| formula | space group | case | method | remark | total (electronic + ionic) dielectric constant | lab value |
|---|---|---|---|---|---|---|
| Cs3TaSe2Po2 | Fmm2, #42 | - | DFT (r2SCAN) | - | 7.3 | - |
| CaAl2O4 | P2_1/m, #11 | - | DFT (r2SCAN) | - | 9.8 | - |
| MgSc2SiO6 | R-3, #148 | - | DFT-PBEsol | - | 15.7 | - |
| ScZn2BiO6 | R3, #146 | - | DFT (r2SCAN) | - | 20.2 | - |
| LiYS2 | I4_1/amd, #141 | (001) plane strained biaxially by +1.6%, remaining dimensions unchanged | DFT (r2SCAN) | - | 25.1 | - |
| YAgS2 | C2, #5 | - | DFT-PBEsol | - | 16.4 | - |
| w-BN | P63mc | +1.12% shear strain between [1-100] and [11-20] | DFT (r2SCAN) | - | 6.9 | unstrained BN (phase not stated): static permittivity = 7.1 (298 K, from infrared measurement) |
| InScO3 | R3c | - | DFT-PBEsol | - | 16.5 | - |
| LiNbO3-type MgTiO3 | R3c | +1% biaxial strain in the (10-10) plane | DFT-PBEsol | - | 23.5 | unstrained MgTiO3 (R-3): static permittivity = 16 (ceramic, at 1 MHz) |
| ScSbF6 | C2/m, #12 | lattice parameters set to InSbF6 values | DFT (r2SCAN) | - | 18.2 | - |
| β-Ga2Se3 | Cc, #9 | under biaxial strain of -0.8% in the (001) plane | DFT (r2SCAN) | - | 10.5 | - |
| half-Heusler ZrRhBi | - | under biaxial strain of +2% in the (001) plane | DFT-PBEsol | doubtful | 26.6 | - |